DFT results

monoclinic HfO2 [P21/c], F on O's site next to a vacancy of O, in its lowest form at each charge
functional: r2SCAN meta-GGA
remark: not checked against measurements
charge-state -1 relaxation volume, Fermi level pinned to the valence band edge: 1.4 Å3
V_rel (q = -1, EF = CBM): 0.6 Å3
sensitivity of the defect formation energy to biaxial tensile strain in the (001) plane, charge state -1, electron chemical potential at the VBM: -81 meV/%
dE^f/dε under [100] uniaxial tension, charge state -1, EF = EV: -51 meV/%

hexagonal gallium mononitride, Ga antisite on the N site, in its lowest form at each charge
functional: DD-r2SCAN
remark: not checked against measurements
charge-state -1 relaxation volume, Fermi level pinned to the valence band edge: 19.5 Å3
V_rel (q = -1, EF = CBM): 13.4 Å3
sensitivity of the defect formation energy to biaxial tensile strain in the (001) plane, charge state -1, electron chemical potential at the VBM: -298 meV/%
strain sensitivity of the defect formation energy under [100] uniaxial tensile stress, signed minimum over orientations (q = -1, Fermi level at VBM): -128 meV/%
maximum strain derivative of the defect formation energy over orientations, uniaxial tension along [100], charge state -1, Fermi level at the VBM: -86 meV/%

indium monophosphide (InP) [F-43m, no. 216], Al_In at the (111) intrinsic stacking fault, charge 0
functional: r2SCAN (VASP)
relaxation volume far from the fault: -13.6 Å3

indium gallium zinc oxide (InGaZnO4) [P2/m, no. 10], H in an interstitial position, with its cations ordered, in the lowest form on its migration path
functional: r2SCAN meta-GGA
remark: a rival form or path lies close; not checked against measurements
charge-state +1 relaxation volume, Fermi level pinned to the valence band edge: 6.1 Å3
V_rel (q = +1, EF = CBM): 9.3 Å3

Si [Fd-3m], B on Si's site at the coherent twin boundary on (111), charge 0, with its carrier, as in a heavily doped crystal
functional: r2SCAN (VASP)
relaxation volume far from the fault: -18.1 Å3

C54-titanium disilicide, Si-site Sb
functional: RPBE
remark: not checked against measurements
relaxation volume: 10.5 Å3
strain derivative of the formation energy under tensile biaxial strain in the (001) plane: -152 meV/%
strain coefficient of the formation energy for uniaxial stress along [100], tension positive: -71 meV/%

alpha-titanium, Be substitutional
functional: GGA-PBEsol
remark: this method missed its lab check
relaxation volume: -8.1 Å3
strain derivative of the formation energy under tensile biaxial strain in the (001) plane: 64 meV/%
strain coefficient of the formation energy for uniaxial stress along [100], tension positive: 18 meV/%

fcc metallic silver, Sn substitutional
functional: r2SCAN meta-GGA
remark: the same calculation in PBEsol missed its lab check
relaxation volume: 5.7 Å3
strain derivative of the formation energy under tensile biaxial strain in the (111) plane: -40 meV/%
strain coefficient of the formation energy for uniaxial stress along [100], tension positive: -5 meV/%

scandium trialuminide (Al3Sc) [Pm-3m, no. 221], Al-site Zr
functional: r2SCAN meta-GGA
ΔV_rel, 216-site supercell: 14.0 Å3
shortest defect–Al distance: 2.89 angstrom
Q_Bader(Zr), defect atom: 0.51 e

cubic yttrium sesquioxide, F in an interstitial position, in the lowest form on its migration path
functional: r2SCAN meta-GGA
remark: a rival form or path lies close; not checked against measurements
charge-state -1 relaxation volume, Fermi level pinned to the valence band edge: 5.9 Å3
V_rel (q = -1, EF = CBM): 1.5 Å3

wurtzite AlN [P63mc], Zr on Al's site next to a vacancy of N, in its lowest form at each charge
functional: r2SCAN meta-GGA
remark: not checked against measurements
charge-state +1 relaxation volume, Fermi level pinned to the valence band edge: 5.9 Å3
V_rel (q = +1, EF = CBM): 12.7 Å3
sensitivity of the defect formation energy to biaxial tensile strain in the (001) plane, charge state +1, electron chemical potential at the VBM: -44 meV/%
strain sensitivity of the defect formation energy under [100] uniaxial tensile stress, signed minimum over orientations (q = +1, Fermi level at VBM): -28 meV/%
maximum strain derivative of the defect formation energy over orientations, uniaxial tension along [100], charge state +1, Fermi level at the VBM: 9 meV/%

copper dialuminide (CuAl2) [I4/mcm, no. 140], H_i migration, at the highest saddle for diffusion along [001], H next to 4 Al
functional: r2SCAN meta-GGA
remark: rough, from a coarse k-mesh
relaxation volume: 2.7 Å3

4H-carborundum, C-site N adjacent to C-site O, in its lowest form at each charge
functional: r2SCAN meta-GGA
remark: not checked against measurements
charge-state +1 relaxation volume, Fermi level pinned to the valence band edge: 0.9 Å3
V_rel (q = +1, EF = CBM): 1.3 Å3
sensitivity of the defect formation energy to biaxial tensile strain in the (001) plane, charge state +1, electron chemical potential at the VBM: -78 meV/%
strain sensitivity of the defect formation energy under [100] uniaxial tensile stress, signed minimum over orientations (q = +1, Fermi level at VBM): -191 meV/%
maximum strain derivative of the defect formation energy over orientations, uniaxial tension along [100], charge state +1, Fermi level at the VBM: 70 meV/%

monoclinic zirconium(IV) oxide [P2_1/c, no. 14], native O interstitial, in its lowest form at each charge
functional: DD-r2SCAN
remark: not checked against measurements
charge-state +2 relaxation volume, Fermi level pinned to the valence band edge: 3.2 Å3
V_rel (q = +2, EF = CBM): 3.8 Å3
sensitivity of the defect formation energy to biaxial tensile strain in the (001) plane, charge state +2, electron chemical potential at the VBM: -67 meV/%
dE^f/dε under [100] uniaxial tension, charge state +2, EF = EV: 22 meV/%

fcc platinum, Zr substitutional
functional: GGA-PBEsol
remark: this method missed its lab check
relaxation volume: 4.0 Å3
strain derivative of the formation energy under tensile biaxial strain in the (111) plane: -56 meV/%
strain coefficient of the formation energy for uniaxial stress along [100], tension positive: -12 meV/%

rutile tin(IV) oxide, O-site C, in its lowest form at each charge
functional: HSE06 hybrid DFT
remark: not checked against measurements
charge-state -1 relaxation volume, Fermi level pinned to the valence band edge: 8.1 Å3
V_rel (q = -1, EF = CBM): -0.7 Å3